Computed values

LDA gives CaF2-type CoSi$_2$ a formation energy of -0.5 eV per atom. As measured, it has a formation enthalpy of -100 kJ/mol.